With r2SCAN+U shifted to the HSE06 gap, we obtain for CdFe3(CO3)4 (P1) a refractive index at long wavelengths of 1.79, an electronic permittivity of 3.20, a refractive index at 589 nm of 1.82, a birefringence at long wavelengths of 0.217, a birefringence at 589 nm of 0.233 and a Abbe number of 37.

With r²SCAN, we obtain for the iron nickel ruthenium phosphide Fe2NiRuP2 (Pmc21) a resistivity times mean free path along worst axis of 30.6 ×10⁻¹⁶ Ω m² and a spin polarisation of current of 22 %.

Calculations on the thorium plutonium oxide Th3PuO8 (R-3m) with r2SCAN shifted to the HSE06 gap yield a calculated onset above band gap of 0.45 eV, an onset of direct absorption at 10 per μm of 3.47 eV, a direct absorption at 589 nm of 0.00 per μm and an efficiency of an ideal solar cell 0.5 μm thick by direct absorption of 3.9 %.

Calculations on K3Pm2DyS6 (C2/m) with HSE (remark: 4f levels left out) yield a calculated least direct gap of 3.52 eV.

With r²SCAN, we obtain for Sr3Pt7Sn2 intermetallic (R-3m) a unscreened plasma energy of free electrons of 3.73 eV, a least unscreened plasma energy over polarisations of 2.53 eV, a lowest plasmon of 11.51 eV, a plasmonic quality −ε1/ε2 at 633 nm of 0.46, a sunlight absorbed by an opaque piece of 38 % and a daylight through a 10 nm film of 31 %.

With r2SCAN+rVV10, we obtain for La4Y3S8 (C2/m) a states at the Fermi level of 0.38 per eV per atom.

With r2SCAN+U+rVV10, we obtain for the thallium lead iron bromide TlPbFeBr5 (C2/c) a volume of 35.0 Å³/atom.

With r2SCAN+U shifted to the HSE06 gap, we obtain for V2OF5 (P1) a refractive index at long wavelengths of 1.81, an electronic permittivity of 3.27, a refractive index at 589 nm of 1.90, a birefringence at long wavelengths of 0.127, a birefringence at 589 nm of 0.160 and a Abbe number of 9.3.

Calculations on SrLaMgRuO6 (Pc) with r²SCAN yield a field gradient Vzz (Ru) of -0.51 ×10²¹ V/m², a field gradient's asymmetry (Ru) of 0.56, a quadrupole coupling size (Ru) of 5.65 MHz and a highest NQR line (Ru) of 1.61 MHz.

Calculations on (NH4)2Fe(C2O4)Cl3·2H2O (P21/m) with HSE yield a sizes of the largest moments within atomic spheres (Fe) of 4.04 μB and a sizes of the largest moments within atomic spheres (Cl) of 0.11 μB.

Calculations on C16H11NOS2 (P-1) with r2SCAN+rVV10 yield an electron density of states mass of 12 m_e, an effective density of conduction states at 300 K of 1.1e+21 per cm³, a distance to the next conduction band of 0.04 eV, a hole mass of 6.7 m_e, a hole density of states mass of 6.1 m_e and an effective density of valence states at 300 K of 3.8e+20 per cm³.

Calculations on the barium silver aluminum germanide Ba2AgAl4Ge3 (P-4m2) with r²SCAN yield a formation energy of -0.35 eV/atom.